First-principles data

Q: What does DFT-PBE give for Pt2GeSi (Pmn21)?
A: The D(E) averaged from about 0.2 eV below to about 0.2 eV above EF is 0.251 states/eV per atom.

In the lab, GaS (P63/mmc) shows an ionisation energy of 6.5 eV.
Q: What does optB88-vdW give for a 2D sheet of 2H-gallium monosulfide (layer count 2)?
A: The ionization potential (IP) is 6.06 eV.